Calculated properties

TASK predicts that the (100) surface of MgVGe [P4/nmm] (5.7 Å film) (remark: doubtful) has a work function of 3.6 eV.